First-principles data

When the nitrogen-zirconium pair (N(O)–Zr(Si)) in alpha-quartz silicon dioxide (charge +2, spin 1/2, about C1 symmetry, nucleus: O with 2 Si at 1.58 to 1.64 Å, 2.75 Å from the atom with the most spin) is calculated with PBEsol on HSE06 geometries, the ¹⁷O A_iso is -3.61 MHz, the ¹⁷O anisotropic hfi parameter (A∥ − a)/2 is -5.25 MHz, the ¹⁷O quadrupole coupling constant is -5.03 MHz and the net spin within the atom's Voronoi cell is 0.029 electrons.